DFT results

With HSE, we obtain for Zn4C4PN7 (P1, no. 1) a calculated E_gap of 3.7 eV. Calculations on MoVN2 (P-6m2, no. 187) with PBEsol+DMFT yield a calculated E_gap of 0.0 eV.